Computed values

RuZrSi (space group Pnma, orthorhombic), +2.4% uniaxial strain along [001]
functional: PBEsol
N(E) within ~0.4 eV of E_F: 0.588 states/eV per atom
elastic strain energy: 3.151 meV/atom
uniaxial stress (tension positive): 2.647 GPa

HfZr2MoN4 (space group C2)
functional: r2SCAN
N(E) within ~0.4 eV of E_F: 0.284 states/eV per atom

Zr4CoNi3Ge4 (space group I-42m)
functional: PBEsol
N(E) within ~0.4 eV of E_F: 0.688 states/eV per atom

V3AuN (space group P4/mmm), on the lattice of Mn3AuN
functional: r2SCAN
N(E) within ~0.4 eV of E_F: 0.863 states/eV per atom

NbSn₂TiSe₃S₅ (space group Pm, monoclinic)
functional: r2SCAN+D3(BJ)
N(E) within ~0.4 eV of E_F: 0.238 states/eV per atom

Ti₁₀ON (space group P1̄, triclinic), +2% uniaxial strain along [001], other dimensions held
functional: r2SCAN
N(E) within ~0.4 eV of E_F: 0.795 states/eV per atom
elastic strain energy: 4.716 meV/atom
uniaxial stress (tension positive): 4.835 GPa

ZrW₃S₆Te₂ (space group Imm2, orthorhombic)
functional: r2SCAN
N(E) within ~0.4 eV of E_F: 0.372 states/eV per atom

W₃TaSe₈ (space group P6̄m2, hexagonal), +2% uniaxial strain along [11-20]
functional: r2SCAN+D3(BJ)
N(E) within ~0.4 eV of E_F: 0.197 states/eV per atom
elastic strain energy: 4.336 meV/atom
uniaxial stress (tension positive): 3.330 GPa

FeLiI₄ (space group P2/m, monoclinic), no spin
functional: LDA
N(E) within ~0.4 eV of E_F: 1.233 states/eV per atom

VPtSe3Te (space group C2/m)
functional: r2SCAN+rVV10
N(E) within ~0.4 eV of E_F: 0.469 states/eV per atom
spin polarisation of the electronic states near the Fermi level: 40.65 %
largest local spin magnetic moment μ_spin: 1.658 Bohr magnetons

Pt₂V₂Se₅Te₃ (space group P3m1, trigonal)
functional: optB88-vdW
remark: doubtful: the average over energy may be far from the value at the Fermi level itself, and can even change the other way
N(E) within ~0.4 eV of E_F: 0.587 states/eV per atom

Sc₂YLa₃O₆ (space group C2/m, monoclinic), +0.5% uniaxial strain along [001]
functional: optPBE-vdW
N(E) within ~0.4 eV of E_F: 0.359 states/eV per atom

Zr3Sc3Rh4In6 (space group Amm2), at 16 GPa
functional: WC
N(E) within ~0.4 eV of E_F: 0.550 states/eV per atom

MnCdGe (space group P4/nmm, tetragonal)
functional: HSE06
N(E) within ~0.4 eV of E_F: 0.244 states/eV per atom
largest local spin magnetic moment μ_spin: 4.308 Bohr magnetons

AlFeCo₇Ta₃ (space group P3m1, trigonal)
functional: AM05
N(E) within ~0.4 eV of E_F: 1.356 states/eV per atom
spin polarisation of the electronic states near the Fermi level: -9.90 %
largest local spin magnetic moment μ_spin: 1.757 Bohr magnetons

InTl₅Au₆Ba₂ (space group Pm, monoclinic)
functional: r2SCAN
N(E) within ~0.4 eV of E_F: 0.379 states/eV per atom